First-principles data

Crystal, Symmetry, System, Theory, Remark, Result
FeSn(SeO3)2, P63/mmc, -, r2SCAN+U+rVV10, -, "max. atomic moment 3.51 μ_B; saturation magnetization 0.00 T; lowest energy among non-FM spin configurations, referenced to FM -7 meV per magnetic atom"
tetragonal TiMn2Rh, "I4/mmm, No. 139", -, r²SCAN, -, mean atomic volume 14.3 Å³ per atom
monoclinic La2Ni2Se5, "P2_1/m, No. 11", -, r2SCAN+rVV10, -, max. atomic moment 1.15 μ_B; saturation magnetization 0.00 T; abs((N_↑ − N_↓)/(N_↑ + N_↓)) at EF 0.00 %
hexagonal Cr2SnSe5, "P-6m2, No. 187", -, r2SCAN+rVV10, -, mean atomic volume 22.2 Å³ per atom
monoclinic Mo5O14Cl2, "Cm, No. 8", -, r²SCAN, -, mean atomic volume 15.5 Å³ per atom
orthorhombic NaYV2O6, "Pmn2_1, No. 31", -, r²SCAN, -, mean atomic volume 10.5 Å³ per atom
monoclinic YAu4P2F, "Pm, No. 6", -, r2SCAN+rVV10, -, volumetric mass density 10.97 g/cm3; ΔE vs. competing phases 127 meV atom⁻¹; cohesive energy 4.43 eV atom⁻¹; Fermi-level density of states 0.19 per eV per atom
tetragonal LaNbO, "P4/nmm, No. 129", -, r²SCAN, -, volumetric mass density 7.57 g/cm3; ΔE vs. competing phases 155 meV atom⁻¹; cohesive energy 6.29 eV atom⁻¹; Fermi-level density of states 0.52 per eV per atom
Ga2ZrO3, P21/c, -, r²SCAN, -, E_f -2.42 eV atom⁻¹
monoclinic Si2O3I2, "C2, No. 5", -, r2SCAN+rVV10, -, volumetric mass density 3.24 g/cm3; ΔE vs. competing phases 56 meV atom⁻¹; cohesive energy 5.04 eV atom⁻¹
rhombohedral Ti3B2C2, "R-3m, No. 166", -, r²SCAN, -, E_f -1.03 eV atom⁻¹
LiSnBr3, R3c, -, HSE06, -, calculated E_gap 3.75 eV
cubic PaFe2, "Fd-3m, No. 227", -, r²SCAN, -, modulus of rigidity 31 GPa; Young's modulus (Y) 86 GPa
orthorhombic BaY2TiO6, "Pnma, No. 62", -, r²SCAN, -, mean atomic volume 15.3 Å³ per atom
monoclinic Zn3TeO6, "C2/c, No. 15", -, r²SCAN, -, E_f -1.47 eV atom⁻¹
hexagonal Sr4ON2, "P6_3/mmc, No. 194", -, r²SCAN, -, mean atomic volume 23.0 Å³ per atom
orthorhombic BaAl2Ge, "Amm2, No. 38", -, r²SCAN, -, volumetric mass density 4.41 g/cm3; ΔE vs. competing phases 48 meV atom⁻¹; cohesive energy 3.68 eV atom⁻¹; Fermi-level density of states 0.28 per eV per atom
monoclinic Rh2RuTe6, "C2/m, No. 12", -, r2SCAN+rVV10, -, volumetric mass density 8.39 g/cm3; ΔE vs. competing phases 21 meV atom⁻¹; cohesive energy 4.14 eV atom⁻¹; Fermi-level density of states 0.23 per eV per atom
rhombohedral TiMo6Se8, "R-3, No. 148", -, r²SCAN, -, volumetric mass density 6.97 g/cm3; ΔE vs. competing phases 71 meV atom⁻¹; cohesive energy 4.56 eV atom⁻¹; Fermi-level density of states 0.29 per eV per atom
Mg3NiSb, P2, -, r2SCAN+rVV10, -, volumetric mass density 3.83 g/cm3; ΔE vs. competing phases 90 meV atom⁻¹; cohesive energy 2.84 eV atom⁻¹; Fermi-level density of states 0.27 per eV per atom
cubic Sr3V5O12, "Ia-3d, No. 230", -, a test of r2SCAN+U's magnetic order (no splitting calculated), not an altermagnet, average altermagnetic spin splitting (HSE06) 0.000 eV
NiAs-type FeO, -, -, HSE06, -, calculated lowest direct bandgap 1.17 eV
CoInSn2, Cmcm, -, r²SCAN, -, net magnetic moment μ 0.00 μB/atom
monoclinic Sr2HfS4, "P2_1/c, No. 14", -, r2SCAN+rVV10, -, volumetric mass density 4.43 g/cm3; ΔE vs. competing phases 65 meV atom⁻¹; cohesive energy 5.43 eV atom⁻¹
Cs3(AsF6)F, P4/mbm, (111) surface, r2SCAN+rVV10, perhaps lowered by a distortion, surface formation energy 0.09 J/m²
WFe3, Cmcm, -, r²SCAN, -, E_f 0.15 eV atom⁻¹
orthorhombic Sn(OH)Br, "Pbam, No. 55", -, r2SCAN+rVV10, -, mean atomic volume 18.4 Å³ per atom
cubic Sc4C3, "I-43d, No. 220", -, LAK, -, E_f -0.50 eV atom⁻¹
tetragonal CaMg4Te5, "I-4, No. 82", -, the RPA on a reaction (on r2SCAN's orbitals), -, energy needed to release solid Te (RPA) 2.03 eV per Te atom
tetragonal Ni3CdZn4, "I-42m, No. 121", "(112) surface plane, ISPIN = 1", r2SCAN+rVV10, perhaps lowered by a distortion, surface formation energy 0.32 J/m²
rhombohedral B12OS, "R3m, No. 160", -, r2SCAN+rVV10, -, modulus of rigidity 186 GPa; Young's modulus (Y) 435 GPa
La4FeCo2NiSi4, P-42m, "double counting: fixed, kelvin: 600", PBEsol+DMFT at 600 K with a fixed double counting, -, "smaller of the magnetic-ion shares of the valence and conduction band edge states in DMFT, taken as 0 when no gap exists or a wide band sets it 0.00 %"